Computed values

[DFT-PBEsol] Gd/Nb-codoped HfO2 in the antipolar Pbca phase, 6.25 cation% Gd and 6.25 cation% Nb, unstressed, disorder represented by a single Hf28Gd2Nb2O64 quasirandom cell (remark: not checked against measurements): energy relative to the polar Pca21 phase = -15.0 meV per formula unit
[DFT-PBEsol] co-substituted antipolar Pbca-HfO2 with Ta at a cation fraction of 6.25% and N at an anion fraction of 3.12%, unstressed, disorder represented by a single Hf30Ta2O62N2 quasirandom cell (remark: not checked against measurements): energy relative to the polar Pca21 phase = -16.2 meV per formula unit
[DFT-PBEsol] P21/c HfO2 co-doped with 3.12% Al and 3.12% Gd on the cation sublattice, charge-compensated by vacancies on 1.56% of O sites, unstressed, disorder represented by a single Hf30AlGdO63 quasirandom cell (remark: not checked against measurements): energy relative to the polar Pca21 phase = -57.4 meV per formula unit
[DFT (LDA)] Y-Nb co-doped m-Hf0.5Zr0.5O2 (P21/c), 12.5 cat% Y and 12.5 cat% Nb, unstressed, disorder represented by a single Hf12Zr12Y4Nb4O64 quasirandom cell (remark: not checked against measurements): energy relative to the polar Pca21 phase = -26.8 meV per formula unit
[DFT (LDA)] antipolar orthorhombic (Pbca) HfO2 with Al on 3.12% of the cation sites and F on 1.56% of the anion sites, stress-free, one quasi-random Hf31AlO63F cell (remark: not checked against measurements): energy relative to the polar Pca21 phase = -11.4 meV per formula unit
[DFT-r2SCAN] Nb,N-codoped t-ZrO2 (P42/nmc) with 12.5% Nb on the cation sublattice and 6.25% N on the anion sublattice, unstressed, disorder represented by a single Zr28Nb4O60N4 quasirandom cell (remark: the same calculation in r2SCAN+rVV10 missed its lab check): energy relative to the polar Pca21 phase = 22.1 meV per formula unit
[DFT-PBEsol] tetragonal (P42/nmc) ZrO2 with Lu on 12.5% of the cation sites and Nb on 12.5% of the cation sites, stress-free, one quasi-random Zr24Lu4Nb4O64 cell (remark: the same calculation in r2SCAN+rVV10 missed its lab check): energy relative to the polar Pca21 phase = -3.7 meV per formula unit
[r2SCAN+rVV10] monoclinic (P21/c) HfO2 with Al on 6.25% of the cation sites, Sc on 6.25% of the cation sites and compensating vacancies on 3.12% of the O sites, stress-free, one quasi-random Hf28Al2Sc2O62 cell (remark: not checked against measurements): energy relative to the polar Pca21 phase = -40.9 meV per formula unit
[DFT (LDA)] Al-doped monoclinic ZrO2 (P21/c) with Al on 18.8% of cation sites and charge-compensating vacancies on 4.69% of O sites, unstressed, disorder represented by a single Zr26Al6O61 quasirandom cell (remark: not checked against measurements; the polar phase is strongly distorted): energy relative to the polar Pca21 phase = -63.8 meV per formula unit
[HSE06 on r2SCAN+rVV10 geometries] tetragonal P42/nmc Hf0.5Zr0.5O2 with Sn substituting 6.25% of the cations, unstressed, disorder represented by a single Hf15Zr15Sn2O64 quasirandom cell (remark: the same calculation in r2SCAN+rVV10 missed its lab check): energy relative to the polar Pca21 phase = 48.4 meV per formula unit
[DFT (LDA)] P21/c ZrO2 co-doped with 3.12% La and 3.12% Ga on the cation sublattice, charge-compensated by vacancies on 1.56% of O sites, unstressed, disorder represented by a single Zr30LaGaO63 quasirandom cell (remark: not checked against measurements): energy relative to the polar Pca21 phase = -19.9 meV per formula unit
[HSE06 on r2SCAN+rVV10 geometries] Lu/Nb-codoped HfO2 in the antipolar Pbca phase, 3.12 cation% Lu and 3.12 cation% Nb, unstressed, disorder represented by a single Hf30LuNbO64 quasirandom cell (remark: not checked against measurements): energy relative to the polar Pca21 phase = -13.0 meV per formula unit
[r2SCAN+rVV10] monoclinic (P21/c) Hf0.5Zr0.5O2 with Y on 12.5% of the cation sites, Ce on 6.25% of the cation sites and compensating vacancies on 3.12% of the O sites, stress-free, one quasi-random Hf13Zr13Y4Ce2O62 cell (remark: not checked against measurements; the polar phase is strongly distorted; a more distorted form of the stress-free polar phase is lower; the monoclinic phase is strongly distorted): energy relative to the polar Pca21 phase = 0.2 meV per formula unit
[r2SCAN+rVV10] ZrO2 + 18.8 at.% Yb (cation basis), orthorhombic Pbca, antipolar, with 4.69% of O sites empty to balance the dopant charge, unstressed, disorder represented by a single Zr26Yb6O61 quasirandom cell (remark: not checked against measurements; the polar phase is strongly distorted; a more distorted form of the stress-free antipolar phase is lower): energy relative to the polar Pca21 phase = 1.0 meV per formula unit
[HSE06 on r2SCAN+rVV10 geometries] antipolar orthorhombic (Pbca) HfO2 with Zr on 50% of the cation sites, with the dopants filling adjacent cation planes in turn, normal to the polar phase's c axis, fully relaxed Hf16Zr16O64 supercell (remark: not checked against measurements): energy relative to the polar Pca21 phase = -10.4 meV per formula unit
[HSE06 on r2SCAN+rVV10 geometries] La-Nb co-doped m-ZrO2 (P21/c), 12.5 cat% La and 12.5 cat% Nb, unstressed, disorder represented by a single Zr24La4Nb4O64 quasirandom cell (remark: not checked against measurements; the polar phase is strongly distorted): energy relative to the polar Pca21 phase = 9.9 meV per formula unit
[DFT (LDA)] Ni-doped monoclinic Hf0.5Zr0.5O2 (P21/c) with Ni on 6.25% of cation sites and charge-compensating vacancies on 3.12% of O sites, unstressed, disorder represented by a single Hf15Zr15Ni2O62 quasirandom cell (remark: not checked against measurements): energy relative to the polar Pca21 phase = -42.5 meV per formula unit
[DFT-PBEsol] antipolar orthorhombic (Pbca) HfO2 with W on 12.5% of the cation sites and compensating vacancies on 6.25% of the cation sites, stress-free, one quasi-random Hf26W4O64 cell (remark: not checked against measurements): energy relative to the polar Pca21 phase = -0.3 meV per formula unit
[DFT-PBEsol] monoclinic (P21/c) ZrO2 with Be on 9.38% of the cation sites and compensating vacancies on 4.69% of the O sites, stress-free, one quasi-random Zr29Be3O61 cell (remark: not checked against measurements; a more distorted form of the stress-free polar phase is lower): energy relative to the polar Pca21 phase = -62.4 meV per formula unit
[DFT-PBEsol] Gd,F-codoped t-Hf0.5Zr0.5O2 (P42/nmc) with 3.12% Gd on the cation sublattice and 1.56% F on the anion sublattice, unstressed, disorder represented by a single Zr16Hf15GdO63F quasirandom cell (remark: the same calculation in r2SCAN+rVV10 missed its lab check): energy relative to the polar Pca21 phase = 48.7 meV per formula unit
[DFT-r2SCAN] antipolar orthorhombic ZrO2 (space group Pbca) in which yttrium and gallium substitute for 3.12% and 3.12% of the cations, respectively, and 1.56% of the oxygen sites are left empty to compensate, unstressed, disorder represented by a single Zr30YGaO63 quasirandom cell (remark: not checked against measurements): energy relative to the polar Pca21 phase = -7.8 meV per formula unit
[DFT-PBEsol] tetragonal ZrO2:Lu,Ta (P42/nmc, 6.25% Lu and 6.25% Ta relative to all cations), unstressed, disorder represented by a single Zr28Lu2Ta2O64 quasirandom cell (remark: the same calculation in r2SCAN+rVV10 missed its lab check): energy relative to the polar Pca21 phase = 24.5 meV per formula unit
[DFT (LDA)] monoclinic (P21/c) HfO2 with Al on 12.5% of cation sites and F on 6.25% of anion sites, unstressed, disorder represented by a single Hf28Al4O60F4 quasirandom cell (remark: not checked against measurements; a more distorted form of the stress-free polar phase is lower): energy relative to the polar Pca21 phase = -58.3 meV per formula unit
[DFT-r2SCAN] antipolar Pbca-Hf0.5Zr0.5O2 with 3.12% of the host cations replaced by germanium, unstressed, disorder represented by a single Zr16Hf15GeO64 quasirandom cell (remark: not checked against measurements): energy relative to the polar Pca21 phase = 2.7 meV per formula unit
[HSE06 on r2SCAN+rVV10 geometries] Ta,N-codoped t-ZrO2 (P42/nmc) with 12.5% Ta on the cation sublattice and 6.25% N on the anion sublattice, unstressed, disorder represented by a single Zr28Ta4O60N4 quasirandom cell (remark: the same calculation in r2SCAN+rVV10 missed its lab check): energy relative to the polar Pca21 phase = 34.3 meV per formula unit
[HSE06 on r2SCAN+rVV10 geometries] P42/nmc-phase ZrO2 whose cation sites are 9.38% Mg and whose O sites are 4.69% vacant, the vacancies compensating the dopant, unstressed, disorder represented by a single Zr29Mg3O61 quasirandom cell (remark: the same calculation in r2SCAN+rVV10 missed its lab check; a more distorted form of the stress-free polar phase is lower): energy relative to the polar Pca21 phase = -35.6 meV per formula unit
[HSE06 on r2SCAN+rVV10 geometries] monoclinic (P21/c) HfO2 with Ta on 3.12% of cation sites and N on 1.56% of anion sites, unstressed, disorder represented by a single Hf31TaO63N quasirandom cell (remark: not checked against measurements): energy relative to the polar Pca21 phase = -73.5 meV per formula unit
[DFT-PBEsol] P42/nmc HfO2 containing 12.5 cation% La, 6.25 cation% Ce and compensating vacancies on 3.12% of O sites, unstressed, disorder represented by a single Hf26La4Ce2O62 quasirandom cell (remark: the same calculation in r2SCAN+rVV10 missed its lab check; the polar phase is strongly distorted; the tetragonal cell is distorted, and is tetragonal only on average): energy relative to the polar Pca21 phase = -6.7 meV per formula unit
[DFT-PBEsol] In-Ta co-doped m-Hf0.5Zr0.5O2 (P21/c), 6.25 cat% In and 6.25 cat% Ta, unstressed, disorder represented by a single Hf14Zr14In2Ta2O64 quasirandom cell (remark: not checked against measurements): energy relative to the polar Pca21 phase = -49.1 meV per formula unit
[r2SCAN+rVV10] nonpolar orthorhombic Pbcn polymorph of HfO2 at an In cation fraction of 6.25% and a compensating O-vacancy site fraction of 1.56%, unstressed, disorder represented by a single Hf30In2O63 quasirandom cell (remark: not checked against measurements): energy relative to the polar Pca21 phase = 76.6 meV per formula unit
[DFT-PBEsol] Cr-doped monoclinic ZrO2 (P21/c) with Cr on 12.5% of cation sites and charge-compensating vacancies on 3.12% of O sites, unstressed, disorder represented by a single Zr28Cr4O62 quasirandom cell (remark: not checked against measurements): energy relative to the polar Pca21 phase = -56.1 meV per formula unit
[DFT-PBEsol] P42/nmc HfO2 containing 3.12 cation% Gd, 3.12 cation% Sc and compensating vacancies on 1.56% of O sites, unstressed, disorder represented by a single Hf30GdScO63 quasirandom cell (remark: the same calculation in r2SCAN+rVV10 missed its lab check; the tetragonal cell is distorted, and is tetragonal only on average): energy relative to the polar Pca21 phase = 33.6 meV per formula unit